First-principles data

1. ScGeO (P4/nmm): vdW-DF-C09 (remark: doubtful: it includes the strain energy of another functional's geometry) heat of formation -2.3 eV per atom
2. MoTa7 (I4/mmm), (1 0 0) facet, 6.9 Å slab: DFT-PBEsol (remark: doubtful) DOS near E_F (about ±0.2 eV) 1.210 states/eV per atom
3. BeK2O2 (P21/c): HLE16 calculated largest eigenvalue gap in the neighborhood of the Fermi level 5.041 eV, calculated gap between the highest occupied and lowest unoccupied levels 5.041 eV
4. InCuTiMg (P4mm), (1 1 0) facet, 8.5 Å slab: BEEF-vdW (remark: doubtful: it includes the strain energy of another functional's geometry) E_surf 1.1 J m-2